Simulation summary

Ag1 Ga2 Pd2 Sc1 (space group P3̄m1, #164), neutral Pd-on-Ag antisite defect, 36-site supercell by HSE12s -> density of states within about 0.4 eV of the Fermi level 0.339 states/eV per atom
Ca1 La1 Se2 (space group I4₁/amd, #141) by GGA-PBEsol -> density of states within about 0.4 eV of the Fermi level 0.390 states/eV per atom
Ca2Mg3Ag (space group P63/mmc), Pb substituting for Ag, 1 in 6 by r2SCAN+SOC -> density of states within about 0.4 eV of the Fermi level 0.556 states/eV per atom
As1 Mn1 Ru2 (space group Fm3̄m, #225) by GGA-PBEsol -> density of states within about 0.4 eV of the Fermi level 0.596 states/eV per atom, spin polarisation near the Fermi level 77.46 %, largest spin moment on one atom 3.317 μB